Simulation summary

compound; space group; method; bulk modulus [GPa]
monoclinic Al2 As3 In4 Sb3; No. 8; PET-MAD-S 1.6 (machine-learned potential); 51
InPb3Al8; P-3m1; MACE-MPA-0 (machine-learned potential); 44